GeC in P3m1
functional: TPSS
remark: doubtful: it includes the strain energy of another functional's geometry
formation enthalpy: 0.78 eV per atom

FeMg6Ge2 in No. 189
functional: DFT-PBEsol
formation enthalpy: -0.02 eV per atom

YCu2Ni2In in No. 115
functional: PET-OMat-S (machine-learned potential)
formation enthalpy: -0.32 eV per atom

RbLuTe2 in No. 194
functional: hybrid DFT (HSE06)
formation enthalpy: -1.54 eV per atom

Ni4B in No. 166
functional: DFT (LDA)
remark: doubtful: it includes the strain energy of another functional's geometry
formation enthalpy: -0.03 eV per atom

Ba2GaSe in No. 63
functional: DFT-PBEsol
formation enthalpy: -1.17 eV per atom

In5AlAs4Sb2 in No. 156
functional: DFT-PBEsol
formation enthalpy: -0.15 eV per atom

UIrSi2 in Immm
functional: DFT-PBEsol
formation enthalpy: -0.62 eV per atom

NbLi7 in No. 225
functional: PET-OMat-S (machine-learned potential)
formation enthalpy: 0.33 eV per atom

Rb2K2AgAuAs2 in Pm
functional: DFT-PBEsol
formation enthalpy: -0.41 eV per atom

Ni2AgAl5 in Imm2
functional: SevenNet-l3i5 (machine-learned potential)
formation enthalpy: -0.24 eV per atom

ordered ZnGa0.5In0.5 in No. 51
functional: hybrid DFT (HSE06)
remark: doubtful: it includes the strain energy of another functional's geometry
formation enthalpy: 0.09 eV per atom

PdAgZnGa in No. 216
functional: r²SCAN+SOC
formation enthalpy: -0.28 eV per atom

Ca2LiGa3Al4 in No. 115
functional: hybrid DFT (HSE06)
formation enthalpy: -0.33 eV per atom

AgCu4Mg3Zn in No. 42
functional: MS1
remark: doubtful: it includes the strain energy of another functional's geometry
formation enthalpy: -0.07 eV per atom

Co3Fe2Pt in No. 156
functional: DFT-PBEsol
formation enthalpy: 0.07 eV per atom